Relaxed structures from a DFT study of the recoil ejection of Br from the surface of hydroxylated monoclinic HfO2(-111), with 2.3 terminal OH and 2.3 bridging OH per nm², then modified (OH replaced by Br: 3.1 per nm²)

They can include metastable forms, forms that only their symmetry keeps from distorting, and reference structures, such as a clean host or a free molecule. Many lattices were held, and may come from another functional. Learned potentials proposed many of the starting structures, and made any amorphous part.

A slab (4 Br, 8 H, 36 Hf and 74 O atoms), relaxed in r2SCAN with the first 45 atoms held:
122
Lattice="11.8704 0 0 -4.9449 11.0328 0 0 0 25.2" pbc="T T F"
H 5.751 0.775 2.004
H 0.148 4.439 2
H 6.411 8.122 2.001
O 6.536 0.742 2.556
O 0.933 4.409 2.553
O 7.196 8.091 2.554
H 7.313 2.317 2.789
H 1.708 5.995 2.787
H -3.897 9.674 2.787
O 7.827 3.063 3.194
O 2.221 6.74 3.193
O -3.384 10.418 3.194
O 10.59 0.437 3.717
O 4.985 4.115 3.717
O -0.62 7.793 3.717
O 4.18 0.523 3.891
O -1.425 4.201 3.891
O 4.84 7.878 3.891
O 1.743 1.992 4.309
Hf 9.5 2.307 4.263
O 8.008 5.67 4.308
Hf 3.895 5.984 4.263
O 2.403 9.348 4.307
Hf -1.71 9.662 4.263
Hf 6.26 0.164 4.485
O 8.253 0.694 4.528
Hf 3.756 2.563 4.468
Hf 0.655 3.841 4.484
O 2.648 4.372 4.528
Hf -1.849 6.241 4.467
Hf 6.92 7.519 4.484
O -2.957 8.05 4.527
Hf 4.416 9.918 4.467
Hf 0.508 0.409 4.787
Hf 6.774 4.087 4.787
Hf 1.168 7.764 4.787
O 5.817 2.115 5.188
O 0.213 5.793 5.187
O 6.478 9.47 5.187
O -0.555 2.245 5.378
O 5.71 5.923 5.378
O 0.105 9.6 5.378
O 8.502 3.201 5.728
O 2.897 6.879 5.728
O -2.708 10.556 5.728
O 3.711 2.782 6.421
O -1.886 6.479 6.426
O 4.374 10.149 6.422
O 6.621 0.16 6.8
O 1.017 3.851 6.789
O 7.286 7.522 6.794
O 0.197 0.304 6.94
O 6.467 3.982 6.943
O 0.863 7.666 6.943
Hf 5.5 1.981 7.27
Hf -0.11 5.664 7.275
Hf 6.157 9.335 7.271
O 4.222 0.405 7.535
O -1.391 4.093 7.502
O 4.876 7.763 7.501
Hf -0.278 2.305 7.562
Hf 5.99 5.98 7.573
Hf 0.38 9.657 7.593
O 9.642 1.682 7.741
Hf 8.524 3.521 7.741
O 4.032 5.357 7.728
Hf 2.923 7.187 7.731
O -1.57 9.04 7.749
Hf -2.692 10.875 7.738
Hf 8.37 0.117 7.972
Hf 2.755 3.791 7.968
Hf -2.845 7.468 7.981
O 1.745 1.813 8.311
O 8.027 5.488 8.32
O 2.415 9.159 8.328
O 7.248 1.968 8.516
O 1.638 5.654 8.525
O -3.965 9.325 8.516
O 4.492 2.879 8.808
O -1.087 6.572 8.841
O 5.152 10.226 8.824
O -0.228 2.777 9.58
O 6.051 6.444 9.584
O 0.445 10.075 9.654
O 8.892 3.574 9.873
O 3.285 7.254 9.866
O -2.337 10.946 9.868
O 2.391 3.689 10.041
O 8.012 0.012 10.053
O -3.202 7.373 10.054
Hf 2.2 9.053 10.435
Hf 1.481 1.736 10.455
Hf 7.766 5.404 10.462
O 0.219 0.136 10.558
O 6.505 3.803 10.578
Hf 7.648 2.001 10.686
Hf 4.538 3.225 10.734
Hf 2.059 5.671 10.695
O 0.92 7.495 10.687
Hf -3.573 9.357 10.684
Hf -1.063 6.923 10.775
Hf 5.192 10.591 10.755
O 5.725 1.428 11.058
Hf -1.273 3.516 11.121
O 0.149 5.113 11.124
O 4.112 5.169 11.135
Hf 4.994 7.179 11.139
O 6.403 8.789 11.122
Hf -0.671 10.903 11.124
O 9.686 1.511 11.225
O -1.538 8.88 11.211
O 3.294 1.734 11.447
O -2.285 5.404 11.442
O 3.982 9.064 11.436
O 0.368 2.546 12.1
O 6.65 6.218 12.101
H 0.36 1.977 12.882
H 6.649 5.677 12.902
Br 1.109 9.953 12.878
Br -3.082 10.512 13.14
Br 8.168 3.144 13.154
Br 2.827 6.686 13.172
